Compound, Space group, Theory, Remark, Intrinsic (phonon-limited) resistivity ρ at 295 K [μΩ·cm], "Electron mean free path at 295 K, ρλ/ρ_ph [nm]"
cubic AuGa₂, Fm3̄m, r2SCAN + Boltzmann transport with electron-phonon scattering, this method missed its lab check, 10.2, 10.3